Computed values

compound; symmetry; system; functional; result
Sc4NiCu2Ga; R-3m; -; HSEsol; mean density of states in a window of roughly ±0.4 eV centred on EF 0.525 states/eV per atom
rhombohedral Sc₂GeSe(101̄0) surface; No. 166; slab thickness = 4.4 Å; BEEF-vdW; mean density of states in a window of roughly ±0.2 eV centred on EF 0.662 states/eV per atom